First-principles data

LC-ωPBE run on near-interface Ga dangling bond with three As back-bonds at HfO2/GaAs(110), 1.0 Å into the GaAs from interface 1, the upper (110) face of GaAs against HfO2, total charge 0, reaction: Ga• + H2O → Ga-OH + H (remark: one path at one site in one model; the released atom ends up bonded, not free; may include a change elsewhere in the stack; not checked against measurements) finished: apparent reaction barrier measured from the isolated neutral dangling bond and gaseous H2O = 0.71 eV, energy of the reaction-path end point relative to the neutral dangling bond and H2O at infinite separation = -0.35 eV
LC-ωPBE run on Si• dangling bond, back-bonded to C, C and O, near the SiO2/3C-SiC(001) interface, 0.8 Å into the 3C-SiC from interface 1, total charge 0, reaction: Si• + H2O → Si-OH + H (remark: one path at one site in one model; the bonds that change differ from those named; a higher saddle may be missing; not checked against measurements) finished: apparent reaction barrier measured from the isolated neutral dangling bond and gaseous H2O = 2.49 eV